According to r2SCANh, La7YAg8O16 (P-1) has a total magnetic moment per atom of 0.00 μB per atom. At the r2SCAN+rVV10 level, LaMg3Ir (P2_1/m) shows a total magnetic moment per atom of 0.00 μB per atom. At the r2SCAN+rVV10 level, Sc4O4Te3 (Amm2) shows a total magnetic moment per atom of 0.00 μB per atom. According to r2SCAN+rVV10, RuVTe3 (P2_1/m) has a total magnetic moment per atom of 0.00 μB per atom. According to r2SCAN, CsIr2O6 (Fd-3m) (remark: the magnetic order is undecided) has a total magnetic moment per atom of 0.10 μB per atom. At the r2SCAN level, Fe3NiP2 (Pmc21) (remark: the magnetic order is undecided) shows a total magnetic moment per atom of 0.68 μB per atom. According to optB86b-vdW, NbTe5 (Cmcm) has a total magnetic moment per atom of 0.00 μB per atom. According to r2SCAN, Zr6Ga2O (Fm-3m) has a total magnetic moment per atom of 0.00 μB per atom. According to r2SCAN, RbGd2Se6 (Immm) (remark: the magnetic order is undecided) has a total magnetic moment per atom of 1.52 μB per atom. According to HSE06, sarabauite CaSb10O10S6 has a total magnetic moment per atom of 0.00 μB per atom. According to r2SCAN+U, LiNiSnO4 (Imma) has a total magnetic moment per atom of 0.14 μB per atom. According to r2SCAN+U, Ba16NiSc7Mo8O48 (Fmmm) has a total magnetic moment per atom of 0.00 μB per atom. According to r2SCAN+rVV10, SrHg2 (P6/mmm) has a total magnetic moment per atom of 0.00 μB per atom. According to HSEsol, In2O(PO4) (P-1) has a total magnetic moment per atom of 0.00 μB per atom. At the r2SCAN+U level, Y7Cu16NiO32 (P1) (remark: the magnetic order is undecided) shows a total magnetic moment per atom of 0.00 μB per atom. At the r2SCAN+rVV10 level, Sc4ZrO (C2/m) shows a total magnetic moment per atom of 0.00 μB per atom.